First-principles data

1. Ti$_{3}$N$_{3}$F$_{2}$ (I4/mmm): r²SCAN calculated bandgap 0.00 eV
2. ScSbO4 (P2/c): r²SCAN ΔE$_{f}$ -2.56 eV atom⁻¹
3. Sn$_{2}$Ca$_{6}$NF (Fm-3m): r²SCAN maximum directional lattice thermal conductivity at room temperature from the Boltzmann transport equation with r2SCAN 3.48 W/m·K
4. Sc3AlTa4O16 (P-1): r2SCANh calculated bandgap 3.96 eV
5. Sn$_{2}$Ir$_{4}$LaGeSb$_{9}$ (P1), temperature: 300: r2SCAN+rVV10 κ$_{L}$,c(300 K) from DFT (r2SCAN) + phonon BTE 3.05 W/m·K
6. ZrLu$_{4}$Ge$_{2}$O$_{12}$ (C2/m): HSE calculated minimum direct band gap 5.98 eV, calculated SOC-corrected band gap 5.93 eV, ρ 8.38 g cm⁻³, formation energy with respect to competing phases 7 meV per atom
7. ilmenite-type SnTiO$_{3}$ (R-3): HSE06 with spin-orbit coupling where it matters, averaged at 300 K, over all directions average hole effective mass (HSE06) 0.49 mₑ
8. SnPdS (Pca2$_{1}$): rev-vdW-DF2 volume per atom 19.6 Å³ per atom